We ran r2SCAN+rVV10 on the reaction O-[C4H12NSi]* + WCl5 → O-WCl4* + [C4H12NSi]Cl at a full inhibitor layer of bis(dimethylamino)dimethylsilane (bound by SiMe2(NMe2)2 + H* → SiC4H12N* + C2H7N; 1.8 per nm²) on amorphous Al₂O₃ with 7.2 OH/nm² (1.11 nm² cell) (remark: not checked against measurements; from a constrained structure, not a true saddle; one patch of a glass that a learned potential made; the slab has a lower form; the true top may be higher) and found that its saddle-point energy relative to the isolated reactants is -0.61 eV and its ΔE‡ (from the adsorbed state) is 0.36 eV.
When the reaction N-H* + MoO2Cl2 → N-MoO2Cl* + HCl at a full inhibitor layer of pivalic acid (bound by tBuCOOH + NH2* → C5H9O2* + NH3; 3.4 per nm²) on amorphous Si₃N₄ film surface with NH₂ and NH site densities of 4.3 and 4.3 nm⁻², respectively (1.16 nm² cell) is calculated with rev-vdW-DF2//r2SCAN+rVV10 (remark: not checked against measurements; from a constrained structure, not a true saddle; its edge-sharing tetrahedra may be unusually reactive; one patch of a glass that a learned potential made; the slab has a lower form), the saddle-point energy relative to the isolated reactants is 3.22 eV and the ΔE‡ (from the adsorbed state) is 3.50 eV.